DFT results

According to LAK on r2SCAN geometries, an O atom (of a hydroxyl; neighbours Ga at 2.09 Å (which has 5 O), Ga at 2.10 Å (5 O), Zn at 2.15 Å (4 O); H at 0.968 Å; 0.97 Å from the defect) at interstitial H (charge +1; as a hydroxyl; nearest metals Ga at 2.4 Å, Ga at 2.5 Å, Ga at 2.5 Å, Ga at 2.6 Å and Zn at 2.8 Å) in low-density a-InGaZnO4 model with ρ = 5.24 g·cm⁻³ (remark: such values missed their lab check; a learned potential made the glass) has a quadrupole coupling C_Q of ¹⁷O of -6.25 MHz and a field-gradient asymmetry η of 0.57.